First-principles data

crystal & system & theory & remark & result \\
\hline
hydroxylated (101) face of α-cristobalite (SiO$_{2}$) bearing 4.9 Q³ silanols per nm² & etch step (*O)3SiF + NH3(g) → (*O)2SiF(NH2) + *OH (NH3 breaking the Si-O back bond), simulation cell of 1.63 nm² & r2SCAN+rVV10 & charges from the smooth valence density & Σq_Bader (gas-derived atoms, products adsorbed) -0.03 e \\
β-Si3N4(0001) with 6.0 NH2 and 6.0 NH per nm² & etch step (*N)2(*NH)SiH + H2O(g) → (*N)2SiH(OH)···*NH2 (H2O adding across the Si-N back bond (to *NH)), 1.50 nm² cell & r2SCAN+rVV10 & charges from the smooth valence density & total Bader charge of the gas-derived atoms at the transition state -0.17 e; Σq_Bader (gas-derived atoms, products adsorbed) -0.33 e \\